Calculated properties

crystal  space group  system  method  result  lab value
Ca₆Cu₂AuBi₃  Immm  -  PET-OMat-S (machine-learned potential)  K_0 36 GPa  -
AlB₂N₃  Cmc2₁  at 8 gigapascals  PET-MAD-S 1.6 (machine-learned potential)  V/N 7.0 Å^3/atom  -
MgZrIrIn  F-43m  -  TM  V/N 17.7 Å^3/atom  -
CsMgAgS₂  Cmme  under biaxial strain of -3% in the (010) plane  HISS+SOC  V/N 26.8 Å^3/atom  -
AgCaAlTe₃  P1  -  optB86b-vdW  computed energy gap 1.12 eV  -
In₂Te  R-3m  -  DFT (r2SCAN)  V/N 31.2 Å^3/atom  -
bismuthinite (Bi₂S₃)  Pnma  under biaxial strain of -0.75% in the (100) plane  sX-LDA  computed E_g (direct) 1.681 eV  Bi2S3 (Pnma): smallest direct gap 1.7 eV (electrodeposited film)
tetragonal BaO₂  I4/mmm  sheared by +2.4% between the [001] and [110] axes  PBEsol0  computed E_g (direct) 4.439 eV  -
YCo₂SiAs  I4mm  in the YCo₂SiP lattice  PBEsol+DMFT  largest persistent d-electron local moment in the paramagnet 0.288 μ_B; max. d-shell μ_inst 1.373 μ_B; quasiparticle mass enhancement 1/Z 1.497  -
Cs2AuH5  I4mm  -  PBEsol+D3  V/N 21.2 Å^3/atom  -
Ca₆SnS₈  Fm-3m  -  hybrid DFT (HSE06)  ρ 2.803 g/cm³; average nearest-neighbor distance ⟨d_NN⟩ 2.720 Å; cell parameter a 11.34 Å; average distance from the Sn site to its 6 nearest neighbors 2.588 Å  -
SbTeCl  P63mc  -  rev-vdW-DF2  V/N 31.2 Å^3/atom  -